Computed values

crystal, space group, system, theory, remark, result
ferroelectric LiTaO3, R3c, Ge on Ta's site, r²SCAN with HSE06 band edges, a further charge may be stable; this method missed its lab check, highest stable charge 3 e
gallium antimonide, -, point defect Mg_i, r²SCAN+rVV10 with HSE06 band edges, a lower state may be missing; a further charge may be stable, highest stable charge 2 e; lowest stable charge 0.00 e
alpha-germanium telluride, -, point defect N_Te, r²SCAN+rVV10 with HSE06 band edges, this method missed its lab check, highest stable charge 0.00 e; lowest stable charge -1 e
indium gallium zinc oxide, R3m, point defect Er_Zn, HSE06, a further charge may be stable; this method missed its lab check, highest stable charge 1 e; lowest stable charge 0.00 e